{"formula": "SBr", "sg": "Aea2", "case": "at 2 GPa", "xc": "HSE06+D3", "largest Br–ligand distance in the first coordination shell [Å]": 2.231, "volumetric strain [%]": -20.16}